First-principles data

| Compound | Symmetry | Functional | Remark | Result |
|---|---|---|---|---|
| InGaV2As4 (indium gallium vanadium arsenide) | Amm2, #38 | r²SCAN+rVV10 | - | total magnetic moment per atom 0.5 μB/atom |
| La2InGe (lanthanum indium germanide) | P4/mmm, #123 | hybrid DFT (HSE06) | doubtful | average electron speed at the Fermi level 5.292 10⁵ m/s |
| HfSnGe2O8 | Cmmm, #65 | DFT (LDA) | - | reciprocal of the direction-averaged inverse hole effective mass 1.502 m0 |
| Cu3Hg2In3Te8 (copper mercury indium telluride) | P-4, #81 | AM05 | doubtful: it includes the strain energy of another functional's geometry | formation energy -0.2 eV per atom |